Formula  Space group  System  Method  Remark  Result
cubic ZrSrF₆  Fm3̄m  -  r²SCAN  -  volume per atom 22 A^3/atom
hexagonal Co₃Ir₃Mo₂  P6̄m2  -  PBEsol+DMFT  -  maximum PM-phase persistent d-shell moment 0.406 μ_B; instantaneous d-shell moment (maximum over sites) 1.772 μ_B
orthorhombic ordered Hf₀.₅Zr₁.₅N  Cmmm  Sn_Hf defect, substitution level 1/4  optB88-vdW  doubtful: it includes the strain energy of another functional's geometry  substitution energy 2.8 eV
monoclinic SnAg₅Se₆  C2/m  -  HSE  -  density of electronic states g(E) within roughly 0.4 eV on either side of the Fermi level 0.346 states/eV per atom